BiTaNbGe2Sb in Imm2 by GGA-PBEsol => Ta–neighbour distance averaged over the 9 closest atoms 2.845 angstrom
FeNi4 in C2/m, (100) surface, 3.6 Å film by optB88-vdW => average DOS within approximately ±0.2 eV of the Fermi level 1.576 states/eV per atom, spin polarization ratio near the Fermi energy -77.18 %, maximum local spin moment 2.892 μ_B
CoFe in P21/m, (010) surface, 16.0 Å film by GGA-PBEsol => work function 4.67 eV
TaSe2, atomically thin sheet by revPBE => work function 5.28 eV
PtAu in P-6m2 by MACE-MPA-0 (machine-learned potential) => average volume per atom 16.8 Å3/atom
(110) B1 BaSe surface, 13.9 Å film by PBEsol+D3 => valence band maximum below the vacuum level 3.90 eV [measured: BaSe (cubic, Fm-3m): ionisation energy = 4.7 eV (298 K, photoelectric threshold)]
wurtzite AlAs, Sn_As, 1 in 18 by PBE+D3(BJ) => theoretical largest energy gap near the Fermi level 1.124 eV, theoretical gap between the highest occupied and lowest unoccupied levels 0.000 eV [measured: undoped AlAs (zinc blende, F-43m): band gap = 2.15 eV (300 K, indirect)]
FeCo2B in Pnma, Mn substituting for Fe, 25% Mn by r²SCAN => average DOS within approximately ±0.4 eV of the Fermi level 0.614 states/eV per atom, spin polarization ratio near the Fermi energy -54.07 %, net spin magnetic moment per cell 21.97 μ_B, maximum local spin moment 3.199 μ_B
K4PtGeF12 in P-3m1, neutral K vacancy (site 2 of 2), 36-atom cell by GGA-PBEsol => net spin magnetic moment per cell 1 μ_B, maximum local spin moment 0.276 μ_B
MgPb3O4 in I4mm, atomically thin sheet, 2 layers by rev-vdW-DF2 (remark: doubtful) => electron affinity (EA) 2.23 eV
WTiS2Te2 in P-6m2, Se_Te, 1 in 8 by PBE+D3(BJ) (remark: doubtful) => average DOS within approximately ±0.4 eV of the Fermi level 0.508 states/eV per atom
CdZnSeTe in P3m1 by GGA-PBE => theoretical E_gap 0.80 eV
BN in Fmm2, sheet, 2 layers by GGA-PBE => valence band maximum below the vacuum level 5.75 eV
(010) TiIrSi2 surface in P21/m, 6.0 Å film by PET-OMAD-S (machine-learned potential) => specific surface energy 1.65 J/m2
(111) cuprite Cu2O surface, 7.4 Å film by GGA-PBE => electron affinity (EA) 4.33 eV [measured: Cu2O (cuprite, Pn-3m): electron affinity = 3.1 eV (300 K, approximate)]
LuCuAuIn in F-43m by r²SCAN => average DOS within approximately ±0.4 eV of the Fermi level 0.330 states/eV per atom